Simulation summary

Compound  Functional  Shortest interfacial C–Mo bond, adsorbate C to surface Mo [angstrom]  Shortest interfacial H–Mo bond, adsorbate H to surface Mo [angstrom]  Length of the longest C-C bond within the adsorbed species [angstrom]
Mo(111) with adsorbed cyclo-C(CHCH)CHCHCHCHCH  rev-vdW-DF2  2.15  2.14  1.49